Simulation summary

TiKAs [No. 129] was studied in r²SCAN+rVV10, where its formation energy equals -0.70 eV atom⁻¹.
Eu3AsCl3 [No. 221] was studied in r²SCAN+rVV10, where its max. atomic moment equals 6.83 μ_B, its μ0M equals 1.19 T, its absolute spin polarisation at the Fermi level equals 100 % and its E(lowest non-FM order) − E(FM) equals 22 meV per magnetic atom.